formula	functional	Ev(film) - Ev(substrate) [eV]	Ec(film) - Ec(substrate) [eV]
rhombohedral thallium bismuth sulfide (0001) on top of rhombohedral antimony telluride (0001)	r2SCAN+rVV10 with HSE06 band edges	0.197	0.382
Pnma SrZrO3(001) on I-42d CuInSe2(110)	r2SCAN+rVV10 with HSE06 band edges	-2.55	2.01
half-Heusler ZrCoBi(110) on top of rock-salt potassium fluoride (100)	r2SCAN+rVV10 with HSE06 band edges	6.80	-0.308
P63mc AlN(10-10) on Cmcm CaSO4(001)	r2SCAN+rVV10 with HSE06 band edges	2.12	-0.457